Relaxed structures from a DFT study of Ti substituting for Al at the coincidence interface of RuAl(110) with Si-terminated 3C-SiC(111)

They can include metastable forms and reference structures, such as a clean host or a free molecule. Learned potentials proposed many of the starting structures, and made any amorphous part.

A periodic cell (Al77C80Ru78Si80Ti), relaxed in r2SCAN with the first 66 atoms held:
316
Lattice="-8.9482 8.4365 0 -5.9655 -12.6547 0 -0.5415 -0.1772 22.9711" pbc="T T T"
Si -8.289 -10.577 20.204
Si -5.266 -9.76 20.234
Si -10.53 -8.459 20.198
Si -4.512 -6.818 20.2
Si -12.781 -6.377 20.186
Si -9.772 -5.571 20.23
Si -6.78 -4.674 20.187
Si -14.988 -4.277 20.176
Si -3.815 -3.89 20.176
Si -11.979 -3.455 20.225
Si -9.026 -2.583 20.207
Si -6.049 -1.75 20.206
Si -3.044 -0.958 20.249
Si -11.249 -0.465 20.199
Si -8.294 0.38 20.213
Si -5.274 1.254 20.211
Si -10.504 2.497 20.154
Si -7.533 3.328 20.23
Si -9.776 5.386 20.202
Si -7.515 -7.658 20.253
C -7.003 -9.369 20.807
C -9.242 -7.257 20.842
C -3.278 -5.556 20.793
C -11.516 -5.171 20.834
C -8.513 -4.281 20.769
C -5.529 -3.414 20.829
C -2.553 -2.675 20.818
C -10.742 -2.168 20.755
C -12.961 -0.067 20.777
C -10.011 0.809 20.804
C -7.011 1.589 20.839
C -9.258 3.713 20.79
C -6.299 4.602 20.774
C -8.579 6.693 20.828
C -6.235 -6.356 20.936
C -13.73 -3.068 20.883
C -7.768 -1.312 20.882
C -4.812 -0.457 20.858
C -1.851 0.372 20.894
C -4.04 2.533 20.858
Ru -6.372 -0.106 22.499
Ru -6.388 -4.475 22.636
Ru -15.377 -4.432 22.608
Ru -3.488 -0.151 22.619
Ru -9.481 -8.559 22.699
Ru -6.478 -8.618 22.744
Ru -3.326 -4.41 22.695
Ru -9.369 -4.341 22.678
Ru -9.439 -0.077 22.74
Al -11.008 1.851 22.734
Al -10.937 -6.439 22.801
Ru -12.351 -4.352 22.76
Al -4.968 -2.362 22.795
Al -2.024 -2.256 22.817
Al -10.909 -2.214 22.808
Al -7.884 -2.237 22.832
Al -7.847 1.945 22.787
Ru -6.439 4.141 22.818
Al -7.944 6.161 22.79
Al -7.885 -10.7 22.891
Al -7.975 -6.51 22.857
Al -4.991 -6.472 22.894
Al -13.923 -2.303 22.874
Ru -12.575 -0.149 22.872
Al -4.851 2.02 22.853
Ru -9.382 3.953 22.886
Al -7.369 -4.184 1.829
Al -4.389 -4.204 1.837
Ru -5.879 -2.086 1.835
Ru -8.9 2.179 1.823
Ru -8.885 6.321 1.836
Ru -5.903 -10.546 1.907
Al -10.319 -8.411 1.907
Al -7.414 -8.41 1.867
Ru -11.858 -6.304 1.897
Ru -8.897 -6.271 1.89
Ru -5.917 -6.304 1.931
Al -13.359 -4.203 1.9
Al -10.402 -4.17 1.91
Ru -11.869 -2.058 1.885
Ru -8.868 -2.085 1.859
Ru -2.933 -2.064 1.863
Al -10.331 0.021 1.905
Al -7.375 0.027 1.858
Al -4.42 0.019 1.85
Al -1.397 0.001 1.889
Ru -11.867 2.104 1.904
Ru -5.88 2.127 1.851
Ru -2.895 2.096 1.903
Al -4.477 -8.42 1.986
Al -7.352 4.248 1.988
Al -10.453 4.254 1.953
Al -7.371 -10.543 4.018
Ru -8.863 -8.427 3.994
Ru -5.922 -8.426 4.028
Al -10.37 -6.306 4.011
Al -7.397 -6.302 4.015
Al -4.407 -6.313 4.042
Ru -14.845 -4.211 3.998
Ru -11.877 -4.2 3.996
Ru -8.872 -4.187 3.967
Ru -5.89 -4.191 3.961
Ru -2.944 -4.198 4.004
Al -13.347 -2.086 4.016
Al -10.38 -2.079 3.994
Al -7.383 -2.079 3.982
Al -4.397 -2.083 4.003
Al -1.428 -2.095 3.998
Ru -11.861 0.031 4.017
Ru -8.877 0.036 3.976
Ru -5.898 0.018 3.956
Ru -2.91 0.012 3.99
Al -10.371 2.135 4.015
Al -7.411 2.135 3.98
Al -4.417 2.123 3.988
Ru -8.902 4.238 4.001
Ru -5.882 4.235 3.996
Al -7.407 6.337 3.996
Ru -5.878 -10.53 6.141
Al -10.373 -8.418 6.075
Al -7.38 -8.434 6.122
Al -4.406 -8.406 6.122
Ru -11.886 -6.301 6.099
Ru -8.864 -6.311 6.106
Al -13.371 -4.199 6.104
Al -10.368 -4.198 6.051
Al -7.388 -4.196 6.054
Al -4.406 -4.202 6.113
Ru -11.868 -2.076 6.146
Ru -8.897 -2.081 6.089
Ru -5.89 -2.1 6.094
Al -10.378 0.032 6.104
Al -7.392 0.022 6.072
Al -4.407 0.004 6.067
Al -1.418 0.012 6.114
Ru -8.896 2.144 6.144
Ru -5.918 2.123 6.084
Ru -2.916 2.106 6.089
Al -10.386 4.241 6.118
Al -7.403 4.236 6.068
Ru -8.893 6.34 6.146
Ru -5.904 -6.315 6.151
Ru -2.898 -2.094 6.154
Ru -11.859 2.147 6.156
Al -10.365 -6.305 8.147
Ru -8.891 -4.201 8.135
Al -7.406 -2.09 8.123
Al -4.429 2.12 8.111
Ti -7.393 -10.561 8.238
Ru -8.886 -8.422 8.175
Ru -11.843 -4.191 8.163
Ru -5.935 -4.249 8.195
Al -4.412 -2.147 8.231
Al -10.38 -2.047 8.238
Ru -8.88 0.05 8.195
Ru -5.869 -0.004 8.152
Ru -2.941 -0.045 8.243
Al -7.376 2.131 8.236
Ru -8.868 4.264 8.234
Ru -5.927 4.252 8.152
Ru -5.893 -8.38 8.27
Al -7.42 -6.33 8.283
Al -4.408 -6.29 8.298
Ru -14.848 -4.244 8.251
Ru -2.903 -4.189 8.277
Al -13.33 -2.073 8.282
Al -1.419 -2.101 8.347
Ru -11.878 0.087 8.252
Al -10.36 2.15 8.324
Al -7.384 6.361 8.278
Al -10.418 -8.415 10.106
Al -7.436 -8.512 10.217
Al -7.517 -4.218 10.183
Al -4.514 -4.208 10.163
Al -13.224 -4.134 10.185
Al -10.307 -4.082 10.194
Al -7.289 0.047 10.185
Al -10.386 0.074 10.235
Al -10.258 4.208 10.23
Al -7.354 4.265 10.203
Al -4.422 -8.444 10.3
Ru -11.808 -6.303 10.348
Ru -8.823 -2.052 10.293
Ru -5.991 -2.12 10.258
Al -4.457 -0.142 10.281
Al -1.501 0.041 10.267
Ru -5.736 2.087 10.315
Ru -5.864 -10.578 10.398
Ru -9.052 -6.303 10.371
Ru -3.032 2.104 10.38
Ru -11.808 -2.057 10.451
Ru -8.774 2.082 10.535
Ru -11.965 2.21 10.643
Ru -6.079 -6.3 10.826
Ru -8.817 6.542 10.777
Ru -2.893 -2.297 10.854
Si -10.401 2.406 12.531
Si -8.278 -10.537 12.616
Si -5.367 -9.754 12.603
Si -4.506 -6.823 12.611
Si -12.735 -6.384 12.555
Si -9.751 -5.507 12.578
Si -15.01 -4.195 12.625
Si -12 -3.294 12.615
Si -9.043 -2.537 12.624
Si -6.072 -1.654 12.577
Si -11.319 -0.581 12.638
Si -5.353 1.327 12.617
Si -7.614 3.247 12.612
Si -10.565 -8.494 12.669
Si -7.589 -7.576 12.661
Si -6.787 -4.625 12.678
Si -3.853 -3.778 12.652
Si -3.121 -0.773 12.706
Si -8.336 0.482 12.653
Si -9.81 5.434 12.665
C -3.278 -5.505 13.135
C -6.284 -6.347 13.206
C -11.513 -5.06 13.196
C -2.587 -2.518 13.215
C -6.347 4.574 13.248
C -8.523 6.719 13.173
C -7.068 -9.267 13.303
C -9.317 -7.206 13.29
C -8.525 -4.239 13.285
C -5.555 -3.367 13.291
C -13.754 -2.983 13.304
C -7.795 -1.248 13.269
C -4.843 -0.386 13.289
C -13.039 -0.069 13.282
C -1.819 0.42 13.298
C -10.079 0.743 13.309
C -4.059 2.51 13.336
C -9.319 3.761 13.297
C -10.734 -2.17 13.405
C -7.06 1.651 13.381
Si -3.298 -5.538 15.106
Si -11.52 -5.091 15.122
Si -6.318 4.591 15.148
Si -8.539 6.705 15.133
Si -7.06 -9.294 15.183
Si -9.294 -7.207 15.182
Si -6.287 -6.368 15.156
Si -8.535 -4.246 15.168
Si -5.56 -3.391 15.169
Si -13.763 -2.985 15.177
Si -2.597 -2.548 15.162
Si -10.762 -2.155 15.23
Si -7.797 -1.277 15.166
Si -4.828 -0.418 15.175
Si -13.023 -0.055 15.166
Si -1.828 0.407 15.183
Si -10.044 0.778 15.178
Si -7.052 1.657 15.216
Si -4.059 2.507 15.206
Si -9.302 3.753 15.167
C -5.036 -5.105 15.737
C -11.042 4.185 15.75
C -6.548 -10.993 15.802
C -8.779 -8.885 15.832
C -5.798 -8.05 15.799
C -11.037 -6.785 15.769
C -8.023 -5.949 15.778
C -13.266 -4.692 15.76
C -10.268 -3.86 15.818
C -7.286 -2.982 15.793
C -4.313 -2.125 15.784
C -12.513 -1.737 15.814
C -1.328 -1.309 15.763
C -9.518 -0.889 15.831
C -6.547 -0.033 15.832
C -3.557 0.808 15.822
C -11.779 1.221 15.771
C -8.803 2.064 15.8
C -5.8 2.921 15.818
C -8.051 5.017 15.771
Si -6.545 -10.997 17.688
Si -8.778 -8.885 17.713
Si -5.79 -8.063 17.701
Si -11.03 -6.792 17.672
Si -8.025 -5.957 17.687
Si -5.042 -5.115 17.653
Si -13.26 -4.69 17.665
Si -10.269 -3.854 17.704
Si -7.286 -2.99 17.682
Si -4.31 -2.147 17.684
Si -12.504 -1.737 17.697
Si -1.329 -1.321 17.681
Si -9.52 -0.885 17.697
Si -6.544 -0.032 17.709
Si -3.559 0.806 17.706
Si -11.768 1.212 17.666
Si -8.784 2.058 17.682
Si -5.796 2.924 17.693
Si -11.033 4.171 17.659
Si -8.043 5.006 17.675
C -8.276 -10.592 18.324
C -5.285 -9.766 18.323
C -10.516 -8.47 18.303
C -7.51 -7.631 18.341
C -4.548 -6.795 18.302
C -12.774 -6.377 18.291
C -9.767 -5.551 18.319
C -6.77 -4.694 18.287
C -15.004 -4.264 18.291
C -3.814 -3.846 18.276
C -12.015 -3.442 18.312
C -9.007 -2.581 18.315
C -6.037 -1.73 18.321
C -3.062 -0.897 18.336
C -11.254 -0.47 18.292
C -8.276 0.372 18.324
C -5.285 1.233 18.327
C -10.523 2.477 18.271
C -7.532 3.311 18.311
C -9.778 5.423 18.289

A periodic cell (Al77C80Ru78Si80Ti), relaxed in r2SCAN with the first 66 atoms held:
316
Lattice="-8.9482 8.4365 0 -5.9655 -12.6547 0 -0.5415 -0.1772 22.9711" pbc="T T T"
Si -8.289 -10.577 20.204
Si -5.266 -9.76 20.234
Si -10.53 -8.459 20.198
Si -4.512 -6.818 20.2
Si -12.781 -6.377 20.186
Si -9.772 -5.571 20.23
Si -6.78 -4.674 20.187
Si -14.988 -4.277 20.176
Si -3.815 -3.89 20.176
Si -11.979 -3.455 20.225
Si -9.026 -2.583 20.207
Si -6.049 -1.75 20.206
Si -3.044 -0.958 20.249
Si -11.249 -0.465 20.199
Si -8.294 0.38 20.213
Si -5.274 1.254 20.211
Si -10.504 2.497 20.154
Si -7.533 3.328 20.23
Si -9.776 5.386 20.202
Si -7.515 -7.658 20.253
C -7.003 -9.369 20.807
C -9.242 -7.257 20.842
C -3.278 -5.556 20.793
C -11.516 -5.171 20.834
C -8.513 -4.281 20.769
C -5.529 -3.414 20.829
C -2.553 -2.675 20.818
C -10.742 -2.168 20.755
C -12.961 -0.067 20.777
C -10.011 0.809 20.804
C -7.011 1.589 20.839
C -9.258 3.713 20.79
C -6.299 4.602 20.774
C -8.579 6.693 20.828
C -6.235 -6.356 20.936
C -13.73 -3.068 20.883
C -7.768 -1.312 20.882
C -4.812 -0.457 20.858
C -1.851 0.372 20.894
C -4.04 2.533 20.858
Ru -6.372 -0.106 22.499
Ru -6.388 -4.475 22.636
Ru -15.377 -4.432 22.608
Ru -3.488 -0.151 22.619
Ru -9.481 -8.559 22.699
Ru -6.478 -8.618 22.744
Ru -3.326 -4.41 22.695
Ru -9.369 -4.341 22.678
Ru -9.439 -0.077 22.74
Al -11.008 1.851 22.734
Al -10.937 -6.439 22.801
Ru -12.351 -4.352 22.76
Al -4.968 -2.362 22.795
Al -2.024 -2.256 22.817
Al -10.909 -2.214 22.808
Al -7.884 -2.237 22.832
Al -7.847 1.945 22.787
Ru -6.439 4.141 22.818
Al -7.944 6.161 22.79
Al -7.885 -10.7 22.891
Al -7.975 -6.51 22.857
Al -4.991 -6.472 22.894
Al -13.923 -2.303 22.874
Ru -12.575 -0.149 22.872
Al -4.851 2.02 22.853
Ru -9.382 3.953 22.886
Al -7.367 -4.176 1.831
Al -4.385 -4.196 1.836
Ru -5.877 -2.076 1.835
Al -4.416 0.029 1.849
Ru -8.898 2.191 1.821
Ru -8.881 6.332 1.836
Ru -5.9 -10.536 1.912
Al -10.315 -8.402 1.906
Al -7.41 -8.401 1.864
Ru -11.856 -6.294 1.896
Ru -8.893 -6.261 1.889
Ru -5.913 -6.295 1.932
Al -13.355 -4.193 1.901
Al -10.4 -4.161 1.91
Ru -8.867 -2.076 1.858
Ru -2.93 -2.054 1.861
Ru -11.87 -2.049 1.889
Al -10.329 0.029 1.909
Al -7.374 0.037 1.86
Al -1.392 0.01 1.89
Ru -11.862 2.114 1.905
Ru -5.876 2.137 1.854
Ru -2.89 2.106 1.905
Al -4.47 -8.41 1.989
Al -10.45 4.265 1.953
Al -7.348 4.259 1.988
Al -7.361 -10.525 4.035
Ru -8.853 -8.408 3.991
Ru -5.915 -8.407 4.027
Al -10.364 -6.287 4.008
Al -7.39 -6.282 4.016
Al -4.399 -6.295 4.041
Ru -14.836 -4.194 3.997
Ru -11.873 -4.18 4.001
Ru -8.872 -4.168 3.967
Ru -5.881 -4.173 3.958
Ru -2.936 -4.18 4.004
Al -13.348 -2.067 4.041
Al -10.378 -2.06 3.994
Al -7.379 -2.062 3.98
Al -4.39 -2.065 3.998
Al -1.42 -2.077 3.999
Ru -11.856 0.049 4.026
Ru -5.888 0.038 3.955
Ru -2.902 0.029 3.987
Ru -8.872 0.053 3.98
Al -4.395 2.141 4.001
Al -10.364 2.152 4.018
Al -7.407 2.153 3.979
Ru -8.896 4.255 4.001
Ru -5.872 4.252 3.993
Al -7.399 6.354 3.993
Al -7.381 -4.167 6.044
Al -10.357 -8.397 6.074
Al -7.364 -8.402 6.121
Al -4.4 -8.384 6.131
Ru -11.876 -6.275 6.099
Ru -8.86 -6.284 6.101
Ru -5.889 -6.286 6.148
Al -13.36 -4.164 6.112
Al -10.363 -4.172 6.056
Al -4.395 -4.175 6.11
Ru -5.879 -2.072 6.086
Ru -2.889 -2.07 6.15
Ru -8.897 -2.047 6.093
Al -7.375 0.049 6.066
Al -4.393 0.034 6.069
Al -1.407 0.036 6.115
Al -10.368 0.066 6.114
Ru -2.892 2.129 6.106
Ru -8.884 2.171 6.15
Ru -5.907 2.152 6.075
Al -10.377 4.267 6.12
Al -7.39 4.262 6.065
Ru -8.877 6.366 6.142
Ru -5.876 -10.503 6.171
Ru -11.846 -2.041 6.161
Ru -11.851 2.168 6.167
Ru -8.874 -4.176 8.132
Al -7.403 -2.054 8.093
Al -4.428 2.152 8.098
Al -7.387 -10.519 8.241
Ru -8.866 -8.409 8.166
Al -10.345 -6.283 8.152
Ru -14.844 -4.198 8.25
Ru -11.826 -4.159 8.177
Ru -5.928 -4.212 8.18
Al -4.398 -2.099 8.226
Ru -5.864 0.031 8.157
Ru -2.923 -0.001 8.238
Ru -8.87 0.101 8.224
Al -7.34 2.177 8.222
Ru -8.845 4.312 8.231
Ru -5.911 4.297 8.152
Ru -5.867 -8.361 8.277
Al -7.401 -6.314 8.265
Al -4.409 -6.265 8.297
Ru -2.903 -4.153 8.282
Al -1.41 -2.061 8.333
Al -13.304 -2.041 8.287
Al -10.354 -2.023 8.26
Ru -11.829 0.127 8.309
Al -10.348 2.215 8.317
Al -7.377 6.415 8.281
Al -10.391 -8.37 10.108
Al -7.436 -8.487 10.198
Al -7.481 -4.222 10.174
Al -4.551 -4.15 10.16
Al -13.242 -4.1 10.188
Al -10.279 -4.059 10.194
Ru -6.02 -2.075 10.24
Al -7.272 0.116 10.199
Al -10.236 4.267 10.219
Al -7.316 4.333 10.21
Al -4.395 -8.417 10.32
Ru -8.766 -2.032 10.323
Al -4.438 -0.114 10.274
Ti -10.292 0.117 10.31
Al -1.487 0.067 10.26
Ru -5.704 2.131 10.329
Ru -3 2.12 10.333
Ru -5.871 -10.521 10.366
Ru -11.795 -6.257 10.358
Ru -9.024 -6.275 10.367
Ru -11.791 -2.046 10.462
Ru -8.719 2.2 10.473
Ru -11.962 2.309 10.653
Ru -6.059 -6.301 10.825
Ru -8.818 6.568 10.791
Ru -2.904 -2.286 10.855
Si -10.419 2.41 12.517
Si -8.31 -10.548 12.601
Si -5.383 -9.781 12.592
Si -4.518 -6.836 12.62
Si -12.742 -6.401 12.558
Si -9.756 -5.525 12.576
Si -15.019 -4.209 12.629
Si -12.01 -3.32 12.619
Si -9.054 -2.542 12.64
Si -6.079 -1.678 12.576
Si -11.365 -0.634 12.639
Si -5.361 1.316 12.618
Si -7.622 3.239 12.597
Si -10.58 -8.519 12.668
Si -7.602 -7.59 12.654
Si -6.797 -4.638 12.678
Si -3.858 -3.797 12.65
Si -3.132 -0.784 12.707
Si -8.324 0.419 12.651
Si -9.818 5.427 12.666
C -3.286 -5.521 13.141
C -6.296 -6.361 13.207
C -11.519 -5.081 13.196
C -2.595 -2.532 13.214
C -10.086 0.718 13.242
C -8.531 6.705 13.176
C -7.086 -9.287 13.29
C -9.329 -7.225 13.288
C -8.535 -4.251 13.286
C -5.559 -3.386 13.291
C -13.764 -3.002 13.308
C -7.792 -1.279 13.3
C -4.854 -0.4 13.287
C -13.063 -0.088 13.284
C -1.832 0.413 13.29
C -4.073 2.494 13.35
C -9.329 3.747 13.289
C -6.358 4.558 13.251
C -10.748 -2.197 13.418
C -7.078 1.631 13.364
Si -3.305 -5.547 15.107
Si -11.525 -5.105 15.124
Si -10.053 0.759 15.148
Si -6.327 4.579 15.148
Si -8.546 6.696 15.134
Si -7.07 -9.307 15.175
Si -9.302 -7.221 15.18
Si -6.295 -6.379 15.157
Si -8.541 -4.258 15.171
Si -5.564 -3.405 15.169
Si -13.77 -2.998 15.177
Si -2.603 -2.556 15.161
Si -10.771 -2.172 15.239
Si -7.797 -1.295 15.18
Si -4.835 -0.428 15.175
Si -13.035 -0.069 15.165
Si -1.836 0.4 15.179
Si -7.062 1.642 15.207
Si -4.069 2.495 15.21
Si -9.31 3.742 15.16
C -5.041 -5.117 15.738
C -11.048 4.176 15.748
C -6.555 -11.003 15.799
C -8.786 -8.896 15.832
C -5.807 -8.062 15.797
C -11.043 -6.798 15.77
C -8.03 -5.961 15.777
C -13.27 -4.704 15.762
C -10.274 -3.874 15.823
C -7.289 -2.998 15.801
C -4.319 -2.135 15.783
C -12.521 -1.748 15.817
C -1.335 -1.316 15.761
C -9.525 -0.899 15.823
C -6.552 -0.043 15.835
C -3.564 0.797 15.823
C -11.782 1.206 15.755
C -8.815 2.047 15.783
C -5.812 2.908 15.815
C -8.06 5.006 15.769
Si -6.549 -11.003 17.687
Si -8.782 -8.892 17.713
Si -5.795 -8.07 17.7
Si -11.034 -6.799 17.672
Si -8.029 -5.964 17.688
Si -5.045 -5.122 17.653
Si -13.263 -4.697 17.666
Si -10.273 -3.862 17.707
Si -7.288 -2.999 17.686
Si -4.314 -2.153 17.684
Si -12.509 -1.743 17.698
Si -1.333 -1.325 17.68
Si -9.525 -0.89 17.694
Si -6.547 -0.037 17.71
Si -3.562 0.799 17.707
Si -11.769 1.204 17.66
Si -8.791 2.049 17.674
Si -5.803 2.916 17.692
Si -11.036 4.165 17.658
Si -8.049 4.999 17.674
C -8.279 -10.598 18.324
C -5.289 -9.772 18.323
C -10.521 -8.477 18.302
C -7.514 -7.637 18.341
C -4.549 -6.802 18.298
C -12.778 -6.384 18.291
C -9.771 -5.558 18.32
C -6.772 -4.702 18.289
C -15.007 -4.269 18.29
C -3.817 -3.851 18.276
C -12.019 -3.448 18.314
C -9.011 -2.586 18.313
C -6.04 -1.735 18.321
C -3.065 -0.903 18.336
C -11.257 -0.476 18.29
C -8.28 0.366 18.321
C -5.288 1.228 18.327
C -10.527 2.471 18.268
C -7.539 3.304 18.307
C -9.782 5.418 18.288
